Formula; Space group; Functional; Result; expt.
Ga2O3; Pbcn; GW (G₀W₀@r2SCAN); calculated band gap 4.82 eV; Ga2O3 (C2/m): band gap 4.9 eV (bulk)
monoclinic C20H28CuNa2O26; C2/m; r2SCAN+rVV10; "other spins edge below the valence band top 0.70 eV; other spins edge above the conduction band bottom 0.31 eV"; -
trigonal AsBi2Y3; P-3m1; r2SCAN+rVV10; "quadrupole coupling size (As) 12.7 MHz; highest NQR line (As) 6.37 MHz"; -
monoclinic Co3F8Tl2; C2/m; r2SCAN+U+rVV10; "nearest neighbours (Co–F) 2.02 Å; nearest neighbours (Tl–F) 2.53 Å"; -
orthorhombic BeRbSe3V; Cmcm; r²SCAN; "energy above hull 18 meV/atom; cohesive energy 3.90 eV/atom; density 4.46 g/cm³"; -
rhombohedral AgBr6Na2Tl; R3; r2SCAN+rVV10; formation energy -1.03 eV per atom; -
MnNiSb6; C2/m; r²SCAN; "mean Bader basin volume (Mn) 13.8 Å³; mean Bader basin volume (Ni) 14.4 Å³; mean Bader basin volume (Sb) 29.1 Å³"; -
trigonal Cl6K2LiMn; P-3m1; r2SCAN+U+rVV10; "quadrupole coupling size (Li) 0.047 MHz; highest NQR line (Li) 0.023 MHz; field gradient Vzz (Mn) -0.22 ×10²¹ V/m²; field gradient's asymmetry (Mn) 0.00; quadrupole coupling size (Mn) 1.73 MHz; highest NQR line (Mn) 0.518 MHz"; -